First-principles data

Compound & Symmetry & Case & Method & Remark & Density of states N(E) averaged over approximately E_F ± 0.2 eV [states/eV per atom] \\
\hline
Ag2BeSe4Sn & I-42m, #121 & +1% isotropic strain within the (001) plane & LDA & - & 0.127 \\
HfPt2Y & P4/mmm, #123 & - & rev-vdW-DF2 & doubtful & 0.774 \\